Calculated properties

A nearest-neighbor V_Si–Sb_Si pair in diamond cubic Si (charge 0, spin 1/2, about Cs symmetry, nucleus: Si with 4 Si at 2.34 to 2.38 Å, 5.92 Å from the atom with the most spin, mean of 2 alike) was studied in PBEsol on HSE06 geometries (remark: the ground state is unsure; the isotropic part lacks core polarization), where its isotropic ²⁹Si hyperfine coupling a equals -9.94 MHz and its axial ²⁹Si hyperfine coupling b (A∥ = a + 2b) equals -2.91 MHz.